Simulation summary

rocksalt-structured AlN with 8.33% of its cation sites taken by Mg and 8.33% by Sn, σ = 0, single SQS configuration, Al$_{40}$Mg$_4$Sn$_4$N$_{48}$ by DFT (LDA) (remark: not checked against measurements) -> a-axis length 4.089 Å
a regular Si-N bond near the interface of Si3N4 on Si(001), 1.7 Å into the amorphous Si3N4 from interface 2, total charge 0, reaction: among the atoms of Si-N + H2, a step that breaks H-H and forms Si-H and N-H by DFT (r2SCAN) (remark: one path at one site in one model; a more direct path may be much lower; only H's modes are counted; not checked against measurements) -> vibrational zero-point term in the forward activation barrier for ¹H 0.003 eV, zero-point energy correction to the forward activation energy, with deuterium 0.002 eV, change in reverse barrier height due to zero-point energy, H case -0.114 eV, zero-point vibrational energy correction to the reverse activation barrier, deuterium isotope -0.081 eV, ΔZPE of reaction for H 0.117 eV, difference in zero-point energy between products and reactants, with deuterium 0.083 eV
C (carbon) (space group Fd$\bar{3}$m), Al substitutional paired with an Al substitutional, ground-state configuration in each charge state by DFT (r2SCAN) -> lowest eigenvalue of the elastic dipole tensor in charge state 0 (positive for lattice expansion) 19.3 eV, intermediate principal elastic dipole component, charge 0 (sign convention: positive = expansive) 60.4 eV, elastic dipole tensor, max. principal value (q = 0, > 0 for expansion) 60.4 eV
CuCl(110), reaction Cu* + Cl* + CO(g) → Cu vacancy + CuCl(CO)(g) at a top Cu atom (originally bonded to 3 Cl), 1.60 nm² cell by rev-vdW-DF2//r²SCAN+rVV10 (remark: not checked against measurements; the whole slab distorted, so it may not be the real surface) -> overall reaction energy per atom removed 0.43 eV
α-cristobalite SiO2(101) with 2.4 OSiMe3 and 2.4 OH per nm², Zr atom (in a molecule with no bond to the surface; bonded to 3 N and 5 C) of intact adsorbed ZrCp(NMe2)3, coverage 0.61 per nm² by PBEsol ΔSCF on r²SCAN+rVV10 geometries (remark: not checked against measurements; one of several forms of this termination; less sure for a transition metal in a compound) -> Zr 3d5/2 BE shift relative to Zr with 3 N and 5 C neighbors in free ZrCp(NMe2)3 molecules -0.76 eV
gaseous SeMe(NHtBu)⁺, doublet, cation of: (tert-butylamido)(methyl)selenium by ωB97X-D3(BJ) (remark: the ion is at best metastable) -> Se–C interatomic distance (central atom to ligand) 1.920 Å, interatomic distance d(Se-N) 1.757 Å, C–Se–N interatomic angle 98 degrees
product complex of the gas-phase protolysis Ru(acac)2(CO)2 + HCl → Ru(acac)Cl(CO)2 + Hacac, singlet; Hacac: acetylacetone (enol), acac: acetylacetonate by ωB97X-D3(BJ) -> relative entropy at 298 K and 1 bar (vs. separated reactants) -132.5 J/(mol K), Hirshfeld charge of the first reactant fragment 0.21 e
HF$_2$⁻-induced Ge–Ge cleavage of GeH$_2$(GeH$_3$)-GeH$_3$ in water (cluster model for Ge), adduct-free direct pathway, 1 M etchant, 6 added explicit waters by r²SCAN-D4/SMD//B3LYP-D4 (remark: this method missed its lab check; the change with temperature is unreliable; rough, as its top isn't a saddle; ωB97M-V's barriers for Ge and SiGe are far above those from measured etch rates) -> log₁₀(k$_{TST}$/s⁻¹) per bond (80 °C, [etchant] = 1 M) -11.3
diamond cubic silicon (space group Fd$\bar{3}$m), Cl in an interstitial position paired with a C substitutional, spin state with total moment 1 μB for defect charge 0 and 0 μB for defect charge -1, metastable form of the defect at charge -1 by HISS (remark: one charge would lose its carrier to a band; such values missed their lab check) -> vertical photoionisation energy for electron release from charge state -1 0.08 eV, photon energy of vertical emission on hole capture at charge -1, if radiative 1.34 eV
theta-aluminum oxide (space group C2/m), Al-site Mg, charge 0, spin 1/2, on the Al site with 6 O at a mean 1.93 Å, about C1 symmetry, nucleus: O with 3 Al at 1.76 to 1.90 Å, 2.94 Å from the atom with the most spin by hybrid DFT (HSE06) (remark: HSE06, which gave the structure, may spread the hole too far) -> principal component of A(¹⁷O) with the smallest absolute value 0.40 MHz, ¹⁷O HFC principal value A$_{ii}$ (second largest in magnitude) 0.48 MHz, oxygen-17 hyperfine interaction tensor eigenvalue farthest from zero -19.4 MHz, core-polarization contribution to the ¹⁷O isotropic hyperfine coupling constant 5.29 MHz
amorphous phase of In-Ga-Zn-O with 2:1:3 cation stoichiometry, O atom (bonded to 2 In and 1 Zn; to 2 In and 2 Zn without the defect; 2.77 Å from the defect) at an O vacancy (charge +2; the missing O was bonded to 3 In and 1 Zn; nearest metals In at 2.3 Å, In at 2.3 Å, In at 2.4 Å, Zn at 2.8 Å and Zn at 3.3 Å) by DFT (r2SCAN) (remark: not checked against measurements; a learned potential made the glass; without the cell's charged background, about 0.2 eV higher per unit of positive charge; with the core hole its sign may differ) -> O 1s XPS binding energy shift (initial-state approximation) referenced to the mean of all O sites in the defect-free film -0.14 eV, initial-state O 1s core-level binding energy shift relative to the same atom in the defect-free structure 0.30 eV
baddeleyite-type hafnia, Hf-site Ir, charge 0, spin 1/2, about C1 symmetry, nucleus: O with 1 Ir at 2.13 Å and 3 Hf at 2.17 to 2.32 Å, 2.13 Å from the atom with the most spin by DD-PBE0 on HSE06 geometries -> isotropic part of the ¹⁷O hyperfine tensor -6.14 MHz, anisotropic ¹⁷O hyperfine coupling constant b (A∥ = a + 2b) -3.43 MHz, eQV_zz/h at the ¹⁷O nucleus -4.18 MHz, net unpaired spin inside the atomic Voronoi polyhedron 0.018 electrons
amorphous phase of In-Ga-Zn-O with 2:3:1 cation stoichiometry, O atom (bonded to 2 In and 1 Ga; 3.27 Å from the defect) at an O vacancy holding one H (charge -1; as H on metal; the missing O was bonded to 1 In, 2 Ga and 1 Zn; nearest metals In at 1.6 Å, Ga at 2.0 Å, Ga at 2.1 Å, Zn at 2.7 Å and Ga at 3.5 Å) by LAK on r²SCAN geometries (remark: such values missed their lab check; a learned potential made the glass; it may ionize in a larger cell; metals trap two of the electrons, and in HSE06 such forms are almost never as stable as charge +1) -> C_Q (e²qQ/h) of ¹⁷O 4.07 MHz
zinc-blende indium(III) phosphide (space group F$\bar{4}$3m), In-site Sn paired with P on the In site, ground-state configuration in each charge state by DD-r²SCAN (remark: the pair may not be bound) -> (3+/2+) triple donor level above the valence band 0.50 eV, pressure dependence of the (+3/+2) level above E$_V$, d(E$_T$ − E$_V$)/dP 8 meV/GPa, pressure coefficient of E$_C$ − ε(+3/+2) 80 meV/GPa
the reaction Al(N(CH3)2)Cl* → Al(N(CH3)2)* + Cl* on Al-terminated Ni2Al3(10-11) by harmonic transition-state theory on r²SCAN+rVV10//rev-vdW-DF2 (remark: the same calculation in rev-vdW-DF2 missed its lab check on barriers) -> log10 of the forward rate constant in s⁻¹ at 200 °C 6.7, log10 of the forward rate constant in s⁻¹ at 300 °C 7.7, log10 of the forward rate constant in s⁻¹ at 400 °C 8.4, log10 of the reverse reaction rate per site in s⁻¹ at unit coverages and 300 °C 8.0
2H-aluminum nitride, Al-site Ga paired with Al-site B, charge +1, spin 1/2, about C1 symmetry, nucleus: Ga with 4 N at 1.93 to 2.04 Å, part of the defect, 3.74 Å from the atom with the most spin by r²SCAN on HSE06 geometries (remark: the isotropic part lacks core polarization; in a test radical the isotropic part was over 25% off the all-electron value) -> ⁶⁹Ga isotropic hyperfine coupling -1.38 MHz, ⁶⁹Ga anisotropic hyperfine parameter b (A∥ = a + 2b) 0.34 MHz
TS2 (aqueous Si–O cleavage by OH⁻, Si(OH)F$_2$-OSiH$_3$ cluster model of SiO$_2$), no further explicit waters, etchant at 1 mol/L, associative path; at this point: Si-O breaks by B3LYP-D4/C-PCM -> Si–O_LG distance (LG: leaving group) 2.563 Å, imaginary frequency (absolute value) 138 cm-1
homogeneous gas-phase ligand metathesis RuCl₂(CO)₃ + SiH₃N(CH₃)₂ → Ru(N(CH₃)₂)Cl(CO)₃ + SiH₃Cl by CCSD(T)//ωB97X-D3(BJ) (remark: not checked against measurements) -> molar reaction enthalpy Δ$_r$H at T = 298 K -22.0 kJ/mol
substitutionally I-doped w-CdS (P6_3mc), I on 6.25% of the S sites, 1.2×10²¹ cm⁻³, without spin-orbit coupling, r2SCAN+rVV10 cell size and shape kept as before doping, periodically spaced neutral dopants by TASK on r²SCAN geometries (remark: not checked against measurements) -> rms electron–impurity matrix element times supercell volume at momentum transfer 0.47 Å⁻¹, 0.85 eV from the band edge 88 eV Å³
substitutional C on an O site with added H near the amorphous HfO$_2$/amorphous InGaZn$_4$O$_7$ interface, distance from interface 1 into the amorphous HfO$_2$: 0.2 Å by HISS (remark: one site in one model; includes a wider rearrangement of the stack; its depth differs with its charge; not checked against measurements) -> binding energy with respect to atomic H (positive = exothermic binding), q = 0 → 0 1.91 eV
rutile stannic oxide, O-site N paired with O-site N, charge -1, spin 1/2, about Cs symmetry, nucleus: Sn with 5 O at 2.04 to 2.09 Å and 1 N at 2.10 Å, 2.1 Å from the atom with the most spin by PBEsol on HSE06 geometries (remark: the isotropic part lacks core polarization) -> isotropic ¹¹⁹Sn hyperfine coupling constant A$_{iso}$ 272 MHz, anisotropic part (A∥ − a)/2 of the ¹¹⁹Sn hyperfine interaction 6.14 MHz
bare GaAs(110), C atom (bonded to 3 H and C; one of 2 alike) of intact adsorbed AlMe2(OiPr), coverage 0.74 per nm² by HSE06 ΔSCF on r²SCAN+rVV10 geometries (remark: its lab check passed, but had no case like this) -> BE(C 1s) relative to E$_{vac}$ of the surface prior to adsorption (single-line experimental calibration) 289.58 eV
amorphous Si$_2$N$_2$O terminated with 1.7 NH$_2$, 3.4 OH and 3.4 NH groups per nm², etch step (*NH)2(*O)Si(OH) + HCl(g) → (*NH)2(*O)SiCl + H2O(g) (HCl replacing OH), central Si with r(Si–O) = 1.62, 1.66 Å and r(Si–N) = 1.70, 1.73 Å before reaction, scissile bond 1.62 Å, A$_{cell}$ = 1.18 nm² by rev-vdW-DF2//r²SCAN+rVV10 (remark: r2SCAN+rVV10 missed its lab check on barriers; a proton is already shared or passed in the adsorbed state; its edge-sharing tetrahedra may be unusually reactive; one patch of a glass that a learned potential made; one site of one small amorphous model; the surface is metastable, as it has a lower form) -> activation energy E$_a$ with respect to the adsorbed reactant state 1.57 eV
clean Ir(111), ordered monolayer of the carboxylic acid C7H6O2 (R-COOH → RCOO* + ½ H2, R = phenyl), areal density 3.93 nm⁻², 2-molecule supercell by BEEF-vdW on rev-vdW-DF2 geometries (remark: not checked against measurements) -> work function of the bare surface 5.71 eV
ordered Hf$_{0.5}$Zr$_{0.5}$O$_2$ (space group Pc), O-site S, O site, 2 Hf + 2 Zr neighbours at a mean 2.19 Å, net moment 1 μB at charge +5 and 0 μB at charge +4, metastable form at charge +5 by DFT (r2SCAN) (remark: it has rearranged away from the named sites; one charge is never the lowest (negative U); an unsure charge correction; one charge would lose its carrier to a band; a lower structure may be missing) -> total mass-weighted distortion ΔQ (+5/+4) 2.06 amu^½ Å, largest atomic displacement between the +5 and +4 charge states 0.10 Å
surface reaction SiHCl$_3$* → SiHCl$_2$* + Cl* on CsCl-type RuSi (110), Ru/Si-terminated, carrying 14.4 Si per nm² beforehand, 0.97 nm² surface supercell by r²SCAN+rVV10//rev-vdW-DF2 (remark: the same calculation in rev-vdW-DF2 missed its lab check on clean surfaces' barriers; the surface itself rearranges; it binds differently on the clean surface; the clean surface's value is doubtful) -> change in apparent activation energy relative to the clean surface, both measured from the gas phase 0.36 eV
wurtzite GaN (space group P63mc), Li on Ga's site next to S on N's site, charge 0, spin 1/2, about Cs symmetry, nucleus: N with 3 Ga at 1.94 to 1.97 Å and 1 Li at 2.23 Å, with the most spin by hybrid DFT (HSE06) -> site-projected net spin of p character (PAW sphere) 0.519 electrons
cubic scandia (space group Ia$\bar{3}$), vacancy on the O sublattice, μ$_{tot}$(q = 0) = 0 μB, μ$_{tot}$(q = -1) = 1 μB by r²SCAN + one-dimensional multiphonon theory with HSE06 coupling (remark: one charge would lose its carrier to a band; such values missed their lab check badly, and real capture can be far faster) -> direct non-radiative multiphonon capture cross-section for electrons at room temperature, defect initially in charge state 0 6.3e-18 cm²
IrSi (iridium monosilicide) (space group Pnma), Ir-site Sn, rich limits from the elemental reference phases or the onset of spontaneous vacancy formation, neglecting secondary compound phases by RPBE on r²SCAN geometries (remark: not checked against measurements) -> dissolution energy of Sn from bulk Sn (Ir-rich) 2.12 eV, dissolution energy of Sn from bulk Sn (Si-rich) 0.79 eV
amorphous In-Ga-Zn oxide (In:Ga:Zn = 1:3:6), O atom (bonded to 1 In, 1 Ga and 2 Zn; to 1 In, 1 Ga and 1 Zn without the defect; 2.59 Å from the defect) at an O vacancy with one H 4.0 Å away (charge -1; as H on metal; the missing O was bonded to 2 Ga and 2 Zn; the metals nearest to the vacant site are Ga at 1.3 Å, Zn at 1.8 Å, Zn at 2.0 Å, Zn at 3.1 Å and Ga at 3.6 Å) by HSE06 on r²SCAN geometries (remark: such values missed their lab check; a learned potential made the glass; metals trap two of the electrons, and in HSE06 such forms are almost never as stable as charge +1; includes a lasting rearrangement of the glass) -> C_Q (e²qQ/h) of ¹⁷O -2.86 MHz
amorphous phase of In-Ga-Zn-O with 1:1:4 cation stoichiometry, O atom (bonded to 1 In, 1 Ga and 1 Zn; 3.22 Å from the defect) at an O vacancy holding one H (charge +1; as H on metal; the missing O was bonded to 1 In and 3 Zn; nearest metals Zn at 1.8 Å, Zn at 1.8 Å, Zn at 2.0 Å, In at 2.4 Å and Ga at 3.6 Å) by DFT (r2SCAN) (remark: not checked against measurements; a learned potential made the glass; without the cell's charged background, about 0.2 eV higher per unit of positive charge; with the core hole its sign may differ) -> O 1s XPS binding energy shift (initial-state approximation) referenced to the mean of all O sites in the defect-free film -0.34 eV, initial-state O 1s core-level binding energy shift relative to the same atom in the defect-free structure 0.26 eV
crystalline InGaZnO₄ (R3m) at a substitutional B doping level of 1.4×10²¹/cm³ (Zn-site fraction 11.1%), ordered uncharged dopants of point symmetry m, crystal with separate gallium and zinc layers, r2SCAN-optimized lattice of the undoped material, spin-orbit effects ignored by HSE06 on r²SCAN geometries (remark: this method missed its lab check; another form is close in energy, and other methods may prefer it) -> c-axis optical effective mass of the undoped host at the same electron density in the rigid-band approximation 0.534 mₑ, m*$_{opt}$ ⊥ c (undoped host, rigid bands, same n) 0.424 mₑ